AM05 run on MoPt3Co2 (space group P-6m2, #187) finished: density of states within about 0.2 eV of the Fermi energy = 1.079 states/eV per atom, spin polarisation of the electronic states near the Fermi level = -31.83 %, largest local magnetic moment (spin contribution) = 1.995 μB
SCAN run on V2FeCo (space group P4/mmm, #123), at the lattice parameters of Ti2FeCo finished: density of states within about 0.2 eV of the Fermi energy = 1.060 states/eV per atom, average band velocity magnitude at E_F = 2.301 10⁵ m/s, spin polarisation of the electronic states near the Fermi level = 50.51 %, largest local magnetic moment (spin contribution) = 1.829 μB
DFT (r2SCAN) run on IrPdSi (space group P4/nmm, #129), at the lattice parameters of IrNiSi finished: density of states within about 0.2 eV of the Fermi energy = 0.549 states/eV per atom
MS-B86bl run on V5Mo3 (space group P4/mmm, #123), uniaxially strained by -1.2% along [001] finished: density of states within about 0.2 eV of the Fermi energy = 1.032 states/eV per atom